compound, space group, method, result
Ga3Mn4Ti2, C2/m, r2SCAN, logarithmic volume derivative of the magnetic moment 0.97; bulk modulus 90.5 GPa
CoCs2O12U3, R-3m, r2SCAN+U, convex hull distance ΔE_hull 65 meV/atom; ρ 6.64 g/cm^3
BN2Nd, R-3c, r2SCAN, m_e* 0.69 m_e
barium bismuth tantalate (BaBi2Ta2O9), I4/mmm, r2SCAN+SOC, VB spin splitting 0.00 meV; spin-splitting parameter α of the valence band 0.00 eV Å; spin splitting of the conduction band 0.00 meV; CB spin-splitting coefficient α 0.00 eV Å
Au2Cs2K2O, C2/m, r2SCAN shifted to the HSE06 gap, calculated absorption onset energy minus bandgap 0.40 eV; direct absorption edge (α = 10 μm⁻¹) 2.67 eV; direct-transition absorption coefficient α(589 nm) 0.00 per μm; theoretical maximum power conversion efficiency of a 0.5 μm thick solar cell from direct absorption 15.2 %
K3Bi3UTe8, R-3m, r2SCAN+rVV10, EFG V_zz (K) -0.88 ×10²¹ V/m²; electric field gradient asymmetry η at the potassium nucleus 0.26; magnitude of C_Q(K) 1.29 MHz; position of the highest-frequency peak in the potassium NQR spectrum 0.650 MHz; EFG V_zz (Bi) 8.55 ×10²¹ V/m²; electric field gradient asymmetry η at the bismuth nucleus 0.72
As3Sc6Se2Te, C2/m, r2SCAN, electronic density of states at the Fermi level N(E_F) 0.43 per eV per atom
Bi2O9PbTa2, Cmcm, r2SCAN, formation energy -2.3 eV per atom